According to DFT-r2SCAN, PdAgZn4 in C2/m, #12 has an incompressibility of 117 GPa.

At the DFT-r2SCAN level, Sr2MgAg2Zn in Ibam, #72 shows an E_f of -0.21 eV atom⁻¹.

At the r2SCAN+rVV10 level, Hf2TeSe3 in P-3m1, #164 shows a VB1–VB2 splitting of 0.00 eV.

According to DFT-r2SCAN, Nb3Fe8Pt in R3m has an on-site magnetic moment m_Pt of 0.22 μ_B.

At the r2SCAN+SOC level, Cs2Ru(NO)(C2O4)Cl3 in P-1, #2 shows a band gap E_g including spin-orbit coupling (r2SCAN) of 2.13 eV.

At the r2SCAN+rVV10 level, K4Ta2S11 in P-1, #2 shows an electron effective mass of 3.80 m₀.

At the r2SCAN+SOC level, pyrite-type ZnS2 shows a valence-band spin splitting of 0.00 meV, a valence-band linear Rashba/Dresselhaus spin-splitting coefficient of 0.00 eV Å, a conduction-band spin splitting of 0.00 meV and a conduction-band spin-splitting constant α of 0.00 eV Å.

At the DFT-r2SCAN level, Sc4CoZn3 in P4/mmm, #123 shows an E_f of -0.39 eV atom⁻¹.

According to r2SCAN+rVV10 shifted to the HSE06 gap, KTlAgCl6 in C2, #5 has a calculated onset–gap separation (E_onset − E_gap) of 0.09 eV, a direct absorption onset at α = 10 μm⁻¹ of 2.71 eV, a direct absorption coefficient at 589 nm of 2.3 per μm and an ideal solar conversion efficiency of a 0.5 micron thick PV cell without phonon-assisted absorption of 16.7 %.

At the DFT-r2SCAN level, BaFeAsO in P4/nmm shows an interband part of Im ε(ω) at a photon energy of 0.5 eV of 5.6, an interband part of Im ε(ω) at a photon energy of 0.75 eV of 7.4, an interband part of Im ε(ω) at a photon energy of 1 eV of 9.2, an interband part of Im ε(ω) at a photon energy of 1.25 eV of 7.1, an interband part of Im ε(ω) at a photon energy of 1.5 eV of 7.2 and an interband part of Im ε(ω) at a photon energy of 2 eV of 4.1.

At the r2SCAN+rVV10 level, LiLaIn2Br6 in P21/c, #14 shows a n(La 5d) per atom summed over filled states of 1.6, a n(La 4f) per atom summed over filled states of 0.2, a VBM-referenced center of mass of the occupied La 4f partial DOS of -1.83 eV, a n(In 5s) per atom summed over filled states of 1.9, a VBM-referenced center of mass of the occupied In 5s partial DOS of -2.12 eV and a n(In 5p) per atom summed over filled states of 0.8.

According to r2SCAN+U, Na2VO(SO4)2 in P212121, #19 has an electron effective mass along the a axis of 5.2 m₀.

At the DFT-r2SCAN level, In2AsSe in R-3m, #166 shows an incompressibility of 67 GPa.

At the DFT-r2SCAN level, Gd2GeO4(CO3) in P-1, #2 shows an E_f of -2.72 eV atom⁻¹.

At the DFT-r2SCAN level, Mg8Pd2Zn in C2/m, #12 (remark: metallic, and in good metals electrons carry most of the heat) shows a K/μ of 2.10, a longitudinal elastic wave velocity (v_l) of 4.88 km/s, a v_t of 2.63 km/s, an average sound speed v_avg of 2.94 km/s, a T_Debye of 328 K and a glass limit of κ_lat of 0.79 W/mK.

According to DFT-r2SCAN, Sc2CuAu in Fm-3m has a n(Sc 3d) per atom summed over filled states of 1.9, a mean energy of the filled scandium 3d states measured from the Fermi level of -2.18 eV, a n(Cu 3d) per atom summed over filled states of 9.7, a mean energy of the filled copper 3d states measured from the Fermi level of -3.14 eV, a n(Au 5d) per atom summed over filled states of 9.5 and a mean energy of the filled gold 5d states measured from the Fermi level of -5.45 eV.

At the DFT-r2SCAN level, Zr6Sn2P in P-62m shows a calculated energy gap of 0.00 eV.

According to DFT-r2SCAN, Nb4RhIr3 in Pmmm, #47 has a rigidity modulus of 102 GPa, a tensile modulus of 270 GPa, a lateral contraction ratio ν of 0.33, a density of 13.8 g/cm³, a bulk modulus B of 264 GPa and a universal anisotropy of 1.1.

At the DFT-HSE06 level, C4H6BF4LiO2 in P212121 shows a calculated direct gap E_g^dir of 7.49 eV and a calculated E_gap with SO coupling of 7.47 eV.

According to r2SCAN+rVV10, KTlBeCl4 in P21/m has a mean Bader basin volume V_Bader of K of 20.0 Å³, a mean Bader basin volume V_Bader of Tl of 31.3 Å³, a mean Bader basin volume V_Bader of Be of 1.8 Å³ and a mean Bader basin volume V_Bader of Cl of 31.1 Å³.

At the DFT-r2SCAN level, La2CuAl6Si4 in R-3m, #166 shows a La 5d projected DOS at the Fermi level (states/eV per La atom) of 0.60, a La 4f projected DOS at the Fermi level (states/eV per La atom) of 0.069, a Cu 3d projected DOS at the Fermi level (states/eV per Cu atom) of 0.024, an Al 3p projected DOS at the Fermi level (states/eV per Al atom) of 0.11 and a Si 3p projected DOS at the Fermi level (states/eV per Si atom) of 0.13.

According to DFT-r2SCAN, HfTaB4 in Immm has a mean Bader basin volume V_Bader of Hf of 10.9 Å³, a mean Bader basin volume V_Bader of Ta of 11.9 Å³ and a mean Bader basin volume V_Bader of B of 8.5 Å³.

At the DFT-r2SCAN level, quadruple perovskite PrCu3Ru4O12 shows an elastic tensor component C11 of 401 GPa, an elastic tensor component C12 of 154 GPa and an elastic tensor component C44 of 75.4 GPa.

According to DFT-r2SCAN, CeAuIn in P-62m has a magnetic polarization J of 0.18 T and a P(E_F) of 11 %.